formula & space group & case & experimental value & method & remark & result \\
\hline
hafnium sulfide (HfS3) & P2_1/m & - & optical gap = 2.8 eV (ZrSe3 type, optical absorption) & GGA-PBEsol & - & calculated Eg 0.90 eV \\
zinc hafnium tin oxide (Zn2HfSnO6) & R3 & - & - & HSE03 & - & calculated Eg 4.23 eV \\
B2 RhAl & Pm-3m & - & - & GGA-PBEsol & - & Poisson's ratio (Hill) 0.288; aggregate compressional wave velocity VP 6.550 km/s; S-wave velocity of the polycrystalline material 3.574 km/s; elastic Debye temperature θD 503.1 K \\
TiSiO4 & Pmn21 & (100) surface, 7.1 Å film & - & GGA-PBE & - & ionization potential 5.89 eV \\
beryllium cadmium mercury selenide (BeCdHgSe3) & P3m1 & (11-20) surface, 4.1 Å film & - & r²SCAN & - & electron affinity 3.83 eV \\
epsilon-AuSn2(1 0 0) surface & - & 3.5 Å film & bulk AuSn2 (Pbca): band gap = 0 eV (a metal, no gap) & LDA & - & calculated Eg 0.00 eV \\
PbSi2Ge3 & I-4m2 & (100) surface, 6.2 Å film & - & GGA-PBE & - & density of states N(E) averaged over approximately EF ± 0.2 eV 0.420 states/eV per atom \\
η-Hf3N2(11-20) surface & R-3m & 11.2 Å film & - & GGA-PBEsol & - & WF 3.18 eV \\
willemite-II Si3N4 & I-43d & O substituting for N, 1 in 16 & - & GGA-PBEsol & doubtful: it includes the strain energy of another functional's geometry & substitution energy E_sub 0.79 eV \\
gallium phosphide (GaP) & - & - & band gap = 2.3 eV (zincblende, 300 K) & r²SCAN & doubtful: the k-points may have missed a band edge, or a crossing of bands & calculated maximum bandgap in the neighbourhood of the Fermi energy 1.912 eV; calculated E_LUMO − E_HOMO 1.912 eV \\
Ni4GeSi3 & Amm2 & - & - & GGA-PBEsol & - & ΔHf -0.45 eV per atom \\
cobalt iron silicide (Co2FeSi) & Fm-3m & (1 1 0) surface, 4.0 Å film & - & GGA-PBE & - & magnetic moment per atom 1.26 μB/atom \\
wurtzite BeTe(11-20) surface & P6_3mc & 4.0 Å film & bulk BeTe (F-43m): band gap = 2.8 eV (indirect) & HSE & - & calculated Eg 3.77 eV \\
ThAl3 & P63/mmc & - & a = 6.5 Å (Ni3Sn type) & r²SCAN & - & a-axis length 6.541 Å; cell parameter along the c axis 4.578 Å \\
cobalt boride (CoB) & Pnma & (1 0 0) surface, 10.2 Å film & - & GGA-PBEsol & - & surface energy 3.51 J/m^2 \\
magnesium zinc oxide (Mg2Zn3O5) & R3m & N substitutional on O (site 4 of 5), 6.67% N & - & GGA-PBE & - & a-axis length 3.263 Å; cell parameter along the c axis 40.04 Å; average bond length at the dopant site (4 nearest neighbors) 1.958 Å; change in average atomic volume -0.114 % \\